At the SevenNet-0 (machine-learned potential) level, the (100) surface of KLaHf2O6 (Imm2) (8.8 Å film) (remark: doubtful: the cells may differ in a second way, such as a distortion that only some of them made, so their differences needn't come from the stated change) shows a surface energy of 1.12 J/m2.

According to rSCAN, the (001) facet of B20 RuGe (P2$_{1}$3) (7.3 Å thin film) (remark: doubtful: it includes the strain energy of another functional's geometry) has a surface energy of 1.80 J/m2.

At the MACE-MPA-0 (machine-learned potential) level, the (100) surface of LaCuOSe (P4/nmm) (8.1 Å film) shows a surface energy of 0.71 J/m2.

At the r2SCAN+D4 level, the (11$\bar{2}$0) facet of anti-CdCl2-type Cs$_{2}$O (6.2 Å thin film) (remark: doubtful: it includes the strain energy of another functional's geometry) shows a surface energy of 0.27 J/m2.

At the r2SCAN+rVV10 level, the (0001) facet of heazlewoodite (Ni$_{3}$S$_{2}$) (11.7 Å thin film) (remark: doubtful: it includes the strain energy of another functional's geometry) shows a surface energy of 1.69 J/m2.

According to PET-MAD-S 1.6 (machine-learned potential), the (001) surface of Ti2WGe6 (C222) (6.7 Å film) has a surface energy of 1.45 J/m2.

At the GGA-PBE level, the (010) surface of Ga2AlN3 (Imm2) (18.9 Å film) (remark: doubtful: it includes the strain energy of another functional's geometry) shows a surface energy of 1.78 J/m2.

At the EAM (force field) level, the (100) surface of Ni3Fe (Pmmn) (6.1 Å film) shows a surface energy of 1.57 J/m2.

At the MACE-MPA-0 (machine-learned potential) level, the (100) facet of ordered Si$_{1.5}$Ge$_{0.5}$C (I$\bar{4}$m2) (8.1 Å thin film) shows a surface energy of 1.50 J/m2.

According to vdW-DF-C09, the (11-20) surface of Ga3AlP3As (R3m) (9.7 Å film) (remark: doubtful: it includes the strain energy of another functional's geometry) has a surface energy of 1.00 J/m2.

At the GGA-PBEsol level, the (100) facet of TiZrSr$_{2}$O$_{6}$ (I4/m) (8.4 Å thin film) shows a surface energy of 1.15 J/m2.

At the GGA-PBE level, the (11-20) surface of PdAuSn2 (P-3m1) (6.2 Å film) (remark: doubtful: it includes the strain energy of another functional's geometry) shows a surface energy of 0.88 J/m2.